DFT (r2SCAN) predicts that an H atom (neighbours Zn at 1.64 Å (which has 3 O), In at 1.98 Å (5 O); nearest O at 2.70 and 2.76 Å) at an O vacancy holding one H (charge 0; as H on metal; the missing O was bonded to 3 In and 1 Zn; nearest metals Zn at 1.8 Å, In at 2.2 Å, In at 2.4 Å, In at 2.6 Å and Zn at 3.0 Å) in glassy InGaZnO4 (remark: a learned potential made the glass; it may ionize in a larger cell; this form is never the stable one in HSE06) has a local s spin magnetization inside the PAW sphere of 0.002 electrons.